First-principles data

* fcc titanium: EAM (force field) G_VRH 34.02 GPa, polycrystalline Young's modulus (Hill) 91.52 GPa, C11 119.9 GPa, C12 87.81 GPa, C44 55.98 GPa, isotropic Poisson ratio (VRH) 0.345 [expt.: Ti (P63/mmc): shear modulus = 43.8 GPa (293 K, isotropic aggregate), Poisson's ratio = 0.31 (polycrystal, 298 K, typical value, isotropic); Ti (hcp, P63/mmc): Young's modulus = 120 GPa]
* monoclinic NOFCl2 (space group P21/c, no. 14): r2SCAN+D3(BJ) ΔE_f -0.06 eV atom⁻¹